First-principles data

With r2SCAN on r2SCAN+rVV10 geometries, we obtain for a surface Al atom (bonded to 5 O, and to N of the adsorbate; 1.8 Å below the adsorbate-free surface's top heavy atom) beside intact adsorbed SiH2(NMe2)2 on Al2O3 (amorphous, 7.2 surface OH per nm²) (adsorbed at a surface density of 0.90 × 10¹⁴ per cm²) (remark: one small patch, and a learned potential made the glass; the surface is metastable, as it has a lower form) a ground-state q_Bader(Al) of 2.51 e and a Q_Bader of Al (final state, incl. core-hole charge) of 2.90 e.